Calculated properties

When I-43d Bi4Ge3O12(100) on Pnna GeAsSe(001) is calculated with r2SCAN+rVV10 with HSE06 band edges (remark: this method missed its lab check), the conduction offset (film less substrate) is 0.61 eV.
When Sc$_2$O$_2$S (0001) deposited on PbS (100) is calculated with r2SCAN+rVV10 with HSE06 band edges (remark: this method missed its lab check), the conduction offset (film less substrate) is 1.58 eV.
When MgCN$_2$ (01-12) deposited on PbSe (100) is calculated with r2SCAN+rVV10 with HSE06 band edges (remark: this method missed its lab check), the conduction offset (film less substrate) is 3.00 eV.
We ran r2SCAN+rVV10 with HSE06 band edges on PbS (100) deposited on SrTe (100) (remark: this method missed its lab check) and found that its conduction offset (film less substrate) is -1.45 eV.
When PbS (100) deposited on Si (100) is calculated with r2SCAN+rVV10 with HSE06 band edges (remark: this method missed its lab check), the conduction offset (film less substrate) is -0.62 eV.
When Pnma PbBr2(001) on Pnnm Bi2O2S(021) is calculated with r2SCAN+rVV10 with HSE06 band edges, the conduction offset (film less substrate) is 1.39 eV.
When R-3m Bi2GeTe4(0001) on Fm-3m ZrO2(111) is calculated with r2SCAN+rVV10 with HSE06 band edges (remark: this method missed its lab check), the conduction offset (film less substrate) is -1.90 eV.
When Fm-3m PbF2(110) on P4/nmm CaHI(001) is calculated with r2SCAN+rVV10 with HSE06 band edges (remark: this method missed its lab check), the conduction offset (film less substrate) is 0.76 eV.
We ran r2SCAN+rVV10 with HSE06 band edges on ZnF$_2$ (101) deposited on Bi$_2$O$_2$Se (112) and found that its conduction offset (film less substrate) is 1.60 eV.
When I-42d MgGeP2(001) on Fd-3m Ge(100) is calculated with HSE06 (remark: this method missed its lab check), the conduction offset (film less substrate) is 0.26 eV.
When MgTiO$_3$ (10-14) deposited on Bi$_4$Si$_3$O$_{12}$ (110) is calculated with r2SCAN+rVV10 with HSE06 band edges (remark: this method missed its lab check), the conduction offset (film less substrate) is -0.55 eV.
We ran r2SCAN+rVV10 with HSE06 band edges on P21/c Pb2O3(100) on Fm-3m PbTe(110) (remark: this method missed its lab check) and found that its conduction offset (film less substrate) is -0.21 eV.
We ran r2SCAN+rVV10 with HSE06 band edges on PbTe (100) deposited on Ba$_2$PCl (10-14) (remark: this method missed its lab check) and found that its conduction offset (film less substrate) is -0.80 eV.
When Ca$_4$As$_2$O (001) deposited on Bi$_4$Ge$_3$O$_{12}$ (100) is calculated with r2SCAN+rVV10 with HSE06 band edges (remark: this method missed its lab check), the conduction offset (film less substrate) is 0.03 eV.
We ran r2SCAN+rVV10 with HSE06 band edges on Sr$_2$TiO$_4$ (001) deposited on Bi$_2$O$_3$ (10-1) (remark: this method missed its lab check) and found that its conduction offset (film less substrate) is -0.22 eV.
We ran r2SCAN+rVV10 with HSE06 band edges on TlBiS$_2$ (0001) deposited on MnTe (0001) (remark: this method missed its lab check) and found that its conduction offset (film less substrate) is -0.55 eV.
We ran r2SCAN+rVV10 with HSE06 band edges on PbBr$_2$ (001) deposited on As$_2$Te$_3$ (001) (remark: this method missed its lab check) and found that its conduction offset (film less substrate) is 0.75 eV.
We ran r2SCAN+rVV10 with HSE06 band edges on AlGaAs$_2$ (100) [zincblende (110)] deposited on Bi$_2$In$_4$S$_9$ (001) (remark: this method missed its lab check) and found that its conduction offset (film less substrate) is 0.69 eV.
We ran r2SCAN+rVV10 on CuAlSe$_2$ (110) deposited on SiGe (110) (remark: not checked against measurements) and found that its conduction offset (film less substrate) is 0.17 eV.
When CaO$_2$ (001) deposited on La$_2$SiO$_5$ (100) is calculated with r2SCAN+rVV10 with HSE06 band edges (remark: this method missed its lab check), the conduction offset (film less substrate) is -0.81 eV.
When AlInAs$_2$ (100) [zincblende (110)] deposited on Bi$_2$Sn$_2$O$_7$ (110) is calculated with r2SCAN+rVV10 with HSE06 band edges, the conduction offset (film less substrate) is -0.36 eV.
We ran r2SCAN+rVV10 with HSE06 band edges on Ba$_2$BiSbO$_6$ (10-11) deposited on AlP (110) (remark: this method missed its lab check) and found that its conduction offset (film less substrate) is 0.67 eV.
We ran r2SCAN+rVV10 with HSE06 band edges on GeSb$_2$Te$_4$ (0001) deposited on CaF$_2$ (111) (remark: this method missed its lab check) and found that its conduction offset (film less substrate) is -4.27 eV.
We ran r2SCAN+rVV10 with HSE06 band edges on Fm-3m PbTe(111) on P63/mmc Zr2N2S(0001) (remark: this method missed its lab check) and found that its conduction offset (film less substrate) is -0.03 eV.